DFT results

quartz (SiO2) (space group P3221), complex of a native O interstitial and H in an interstitial position, charge 0, spin 1/2, about C1 symmetry, nucleus: O with 2 Si at 1.60 to 1.61 Å, 2.32 Å from the atom with the most spin
functional: DFT-HSE06
oxygen-17 hyperfine interaction tensor eigenvalue closest to zero: -20.1 MHz
oxygen-17 hyperfine interaction tensor eigenvalue with the middle absolute value: -20.3 MHz
¹⁷O HFC principal value Aii (greatest in magnitude): -54.2 MHz
core-polarization contribution to the ¹⁷O isotropic hyperfine coupling constant: 8.68 MHz

monoclinic HfO2, B at the Hf position, charge +1, spin 1, about C1 symmetry, nucleus: O with 3 Hf at 2.08 to 2.18 Å and 1 O at 2.19 Å, 4.69 Å from the atom with the most spin
functional: DFT-HSE06
remark: a lower, rearranged state exists
oxygen-17 hyperfine interaction tensor eigenvalue closest to zero: -2.82 MHz
oxygen-17 hyperfine interaction tensor eigenvalue with the middle absolute value: -3.39 MHz
¹⁷O HFC principal value Aii (greatest in magnitude): -78.9 MHz
core-polarization contribution to the ¹⁷O isotropic hyperfine coupling constant: 21.6 MHz

alpha-Al2O3, Ga at the Al position, charge -1, spin 1/2, about C3 symmetry, nucleus: O with 3 Al at 1.81 to 1.92 Å, 2.26 Å from the atom with the most spin, mean of 3 alike
functional: DFT-HSE06
remark: this charge is never the stable one
oxygen-17 hyperfine interaction tensor eigenvalue closest to zero: -47.6 MHz
oxygen-17 hyperfine interaction tensor eigenvalue with the middle absolute value: -47.6 MHz
¹⁷O HFC principal value Aii (greatest in magnitude): -63.9 MHz
core-polarization contribution to the ¹⁷O isotropic hyperfine coupling constant: 3.45 MHz

InGaZnO4 (space group P2/m), Se at the O position, Ga and Zn ordered in rows, charge +1, spin 1/2, on the O site with 2 Ga and 2 Zn at a mean 2.03 Å, about Cs symmetry, nucleus: O with 2 Ga at 1.88 Å and 1 Zn at 2.03 Å, 2.92 Å from the atom with the most spin
functional: DFT-HSE06
remark: this charge is never the stable one
oxygen-17 hyperfine interaction tensor eigenvalue closest to zero: -14.6 MHz
oxygen-17 hyperfine interaction tensor eigenvalue with the middle absolute value: -14.7 MHz
¹⁷O HFC principal value Aii (greatest in magnitude): -36.5 MHz
core-polarization contribution to the ¹⁷O isotropic hyperfine coupling constant: 5.76 MHz